crystal & space group & system & theory & result \\
\hline
tetragonal Nb2O9Pb3Zr & P4/mmm & - & DFT-PBEsol & calculated band gap 0.00 eV \\
In3Ga5TeSe7 & Cm & +1.6% biaxial strain in the (100) plane & HSE06@PBE & calculated minimum direct band gap 0.732 eV \\